DFT results

crystal & symmetry & case & theory & result \\
\hline
InGaB₂N₄ & Amm2 & - & LDA & volume per atom 9.0 Å³/atom \\
CuHg₂GaS₄ & I-4 & - & PBEsol & volume per atom 21.5 Å³/atom \\
ZrCl₃Br & Pmn2₁ & same cell size and shape as SnCl₃Br & r2SCAN+D3(BJ) & lowest zone-center optical phonon frequency (negative if imaginary) 35.80 cm-1 \\
MgSbO₂F & P2₁/m & -2% uniaxial strain parallel to [001] & LDA & E_strained − E_unstrained 1.649 meV/atom; σ (uniaxial, tension positive) -1.989 GPa \\